DFT results

Q: What does r2SCAN+D3(BJ)-ATM give for a substitutional P impurity at the Se site (next to 2 Cd and 2 Zn) in Cd3S5Se3Zn5 (space group Cm, no. 8) (1-in-6 replacement)?
A: The substitution energy is 2.1 eV.

Q: What does r2SCAN meta-GGA give for a substitutional Ni impurity at the Co site in InCoSb (indium cobalt antimonide) (space group F-43m, no. 216) (1-in-8 replacement)?
A: The substitution energy is -0.8 eV.

Q: What does DFT (PBEsol) give for a substitutional Rh impurity at the Si site in Nb3Si2 (niobium silicide) (space group P4/mbm, no. 127) (1-in-12 replacement)?
A: The substitution energy is 0.8 eV.

Task: estimate the SevenNet-l3i5 (machine-learned potential) result for Pt substituting for Ni in La2YNi (space group P4mm) (1 in 8).
Answer: substitution energy -1.9 eV

Q: What does PET-OMat-S (machine-learned potential) give for a substitutional Pd impurity at the P site (site 1 of 4) in beta-zinc diphosphide (space group P2_1/c, no. 14) (1-in-32 replacement)?
A: The substitution energy is 1.4 eV.

Task: estimate the DFT-LDA result for a substitutional P impurity at the Te site (site 1 of 2) in Sc5BiTe4 (scandium bismuth telluride) (space group C2/m, no. 12) (1-in-12 replacement) (remark: doubtful: it includes the strain energy of another functional's geometry).
Answer: substitution energy -1.4 eV

Q: What does WC give for a substitutional Cd impurity at the Mg site (next to 1 Mg, 3 Ru and 12 Zn) in Mg3RuZn8 intermetallic (space group P3m1, no. 156) (1-in-9 replacement) (remark: doubtful: it includes the strain energy of another functional's geometry)?
A: The substitution energy is 0.7 eV.

Q: What does DFT-LDA give for Ti substituting for Nb in Nb3Rh (space group Pm-3n) (1 in 24) (remark: doubtful: it includes the strain energy of another functional's geometry)?
A: The substitution energy is -0.4 eV.

Task: estimate the r2SCAN meta-GGA result for a substitutional S impurity at the O site (next to 1 Bi and 2 Ga) in GaBiO4 (gallium bismuth oxide) (space group Cmmm, no. 65) (1-in-16 replacement) (remark: doubtful: two programs disagree under PBEsol).
Answer: substitution energy 3.1 eV

Q: What does r2SCAN+SOC give for Hf substituting for Sc in ScAg3Zn2 (space group P63/mmc) (1 in 6) (remark: doubtful: it includes the strain energy of another functional's geometry)?
A: The substitution energy is 0.9 eV.

Task: estimate the r2SCAN meta-GGA result for a substitutional Fe impurity at the Cu site in LaScCu4 intermetallic (space group Cmmm, no. 65) (1-in-16 replacement).
Answer: substitution energy 1.1 eV

Task: estimate the optB88-vdW result for a substitutional vanadium impurity at the Ti site (14-fold site) in Ti10Sn7 intermetallic (space group P-31m, no. 162) (1-in-20 replacement) (remark: doubtful: it includes the strain energy of another functional's geometry).
Answer: substitution energy 0.7 eV

Task: estimate the BEEF-vdW result for Ge substituting for N in Sr3NBi (space group Pm-3m) (1 in 7) (remark: doubtful: it includes the strain energy of another functional's geometry).
Answer: substitution energy 2.6 eV

Task: estimate the HSE06 hybrid DFT result for Na substituting for Ca in CaB2C2 (space group I4/mcm) (1 in 8) (remark: doubtful: it includes the strain energy of another functional's geometry).
Answer: substitution energy 3.0 eV

Q: What does r2SCAN+rVV10+SOC give for a substitutional Te impurity at the S site (site 4 of 4) in AgS2 (silver sulfide) (space group Cc, no. 9) (1-in-24 replacement) (remark: doubtful: it includes the strain energy of another functional's geometry)?
A: The substitution energy is 0.5 eV.

Q: What does SevenNet-l3i5 (machine-learned potential) give for a substitutional In impurity at the Ga site in HfPtGa intermetallic (space group P-62c, no. 190) (1-in-12 replacement)?
A: The substitution energy is 0.6 eV.